Nb4Ru8Li3In intermetallic (Pm-3m, No. 221) by optPBE-vdW => D(E) averaged from about 0.4 eV below to about 0.4 eV above E_F 0.833 states/eV per atom, energy relative to the composition-weighted average of NbRu2Li and NbRu2In in their Fm-3m forms 28.09 meV/atom
MgTi4S8 (magnesium titanium sulfide) (R-3m, No. 166), nitrogen atom occupying a sulfur lattice site (3-fold site), 1/32 substitution by LDA => D(E) averaged from about 0.4 eV below to about 0.4 eV above E_F 0.438 states/eV per atom
C15 NbCo2 (Fd-3m), Ag substituting for Co, 1 in 16 by r²SCAN => unit-cell edge length a 6.734 angstrom, average distance from the dopant site to its 6 nearest neighbors 2.474 angstrom, change in average atomic volume 2.717 %
InPd4Sb3 (indium palladium antimonide) (Imm2, No. 44), (0 1 0) surface, 11.2 Å slab by r²SCAN => mean distance to the closest neighbouring atom 2.677 angstrom, film thickness t from the outermost nuclear positions 11.09 angstrom, smallest interatomic separation 2.595 angstrom
HfMoNi6 (P-6m2), Mn substituting for Ni (site 1 of 2), 1 in 18 by HSE06 => D(E) averaged from about 0.4 eV below to about 0.4 eV above E_F 0.430 states/eV per atom
alpha-diplatinum silicide, silver atom occupying a silicon lattice site, 1/8 substitution by WC => D(E) averaged from about 0.4 eV below to about 0.4 eV above E_F 0.296 states/eV per atom
CrSeBr (chromium selenide bromide) (P3m1, No. 156) by LDA => lowest optical phonon frequency at Γ (imaginary shown as negative) 125.3 1/cm
Sr2Rh3AgSb4 (strontium rhodium silver antimonide) (P-4m2, No. 115) by PBEsol => D(E) averaged from about 0.4 eV below to about 0.4 eV above E_F 0.566 states/eV per atom
MnCd4S4Se (I-4, No. 82), (1 0 0) surface, 4.6 Å slab by PBEsol => magnetic moment 0.50 μB/atom
Co2Hf3Ge4 (C2/m), (010) surface, 4.0 Å film by r²SCAN => D(E) averaged from about 0.2 eV below to about 0.2 eV above E_F 0.650 states/eV per atom
Ba3Si2As4 (C2/c), Pb substituting for As (next to 2 Si), 1 in 16 by HISS => calculated largest energy gap near the Fermi level 1.171 eV, calculated gap between the highest occupied and lowest unoccupied levels 1.171 eV, total spin moment per cell 1 μ_B, highest spin moment of any atom 0.224 μ_B
Ir4NiCuGa2 intermetallic (P4/mmm, No. 123), platinum atom occupying a nickel lattice site, 1/4 substitution by PBEsol+DMFT => largest local d moment surviving at long times in the paramagnet 0.388 μ_B, largest instantaneous d-shell magnetic moment 1.075 μ_B
Ba4Si2SeS7 (P1, No. 1) by PBEsol => energy relative to the composition-weighted average of Ba2SiSe4 and Ba2SiS4 in their P21/m forms 6.960 meV/atom
Sb2Te5, neutral antimony vacancy in a sheet, 35-atom simulation cell, Sb-rich chemical potentials by SOGGA (remark: doubtful: it includes the strain energy of another functional's geometry) => defect formation enthalpy ΔH_f 1.10 eV
2H-WS2 (P63/mmc), C substituting for S, 1 in 16 by LDA => calculated gap between the highest occupied and lowest unoccupied levels 0.149 eV
Nb3Au (P4/mmm), (110) surface, 7.1 Å film by v2-sregTM => D(E) averaged from about 0.2 eV below to about 0.2 eV above E_F 0.951 states/eV per atom
Ti4Mn16AlGa3 intermetallic (P-43m, No. 215) by r²SCAN (remark: doubtful: the cells may be in different spin or electronic states, so their differences needn't come from the stated change) => D(E) averaged from about 0.4 eV below to about 0.4 eV above E_F 0.997 states/eV per atom
B5N3As2 (Cm), Si substituting for As (site 1 of 2), 1 in 6 by r²SCAN => substitutional energy -0.59 eV
BaSrCu2Si2 (barium strontium copper silicide) (P-3m1, No. 164) by PBEsol => volume per atom 23.0 A^3/atom
Cr2AlInSe6 (Cm) by vdW-DF-cx => highest spin moment of any atom 3.028 μ_B
MgAg2Zn (Fm-3m) by HSE06 => D(E) averaged from about 0.2 eV below to about 0.2 eV above E_F 0.227 states/eV per atom, Fermi-surface average of v_F 15.45 10⁵ m/s
CoAuIn intermetallic (P3m1, No. 156), (11-20) surface, 6.7 Å slab by MACE-MPA-0 (machine-learned potential) => surface energy per unit area 0.72 J m⁻²
FeNi6 intermetallic (R-3, No. 148), (10-11) surface, 4.1 Å slab by r2SCAN+rVV10 => surface energy per unit area 2.91 J m⁻²
Zr2IrP (P21/m), (010) surface, 3.8 Å film by LDA => electron work function 3.45 eV
ordered CdS0.75Se0.25 (P-4m2, No. 115), bismuth atom occupying a cadmium lattice site (next to 2 S and 2 Se), 1/16 substitution by r²SCAN => substitutional energy 2.55 eV
Sr2AgBi intermetallic (Fm-3m, No. 225), neutral hydrogen interstitial, 32 atoms per supercell, pure elements as reference by r2SCAN+SOC (remark: doubtful: it includes the strain energy of another functional's geometry) => defect formation enthalpy ΔH_f 0.47 eV
MgPd14Sb (P4/mmm), Pt substituting for Pd (site 1 of 5), 1 in 28 by vdW-DF-cx => D(E) averaged from about 0.4 eV below to about 0.4 eV above E_F 1.195 states/eV per atom
AlInCu2S2Se2 (C2, No. 5), (1 0 0) surface, 11.0 Å slab by PBEsol => CBM depth below vacuum 4.05 eV
Ti2Rh4Ni2B (I4/mmm), Hf substituting for Ti, 1 in 8 by vdW-DF3-opt1 => D(E) averaged from about 0.4 eV below to about 0.4 eV above E_F 0.559 states/eV per atom
Al6GaP3As4 (C2/m, No. 12), beryllium atom occupying an aluminum lattice site (next to 5 As and 1 P), 1/18 substitution by r²SCAN => D(E) averaged from about 0.4 eV below to about 0.4 eV above E_F 0.347 states/eV per atom
InGaAl2P4 (indium gallium aluminum phosphide) (Pmm2, No. 25), silicon atom occupying a gallium lattice site, 1/4 substitution by r²SCAN => substitutional energy 1.70 eV
RbGaBiH (rubidium gallium bismuth hydride) (P3m1, No. 156), tellurium atom occupying a bismuth lattice site, doped with 25% tellurium by r²SCAN (remark: doubtful: the k-mesh, or the interpolation on it, may be too coarse) => average distance from the dopant site to its 3 nearest neighbors 2.830 angstrom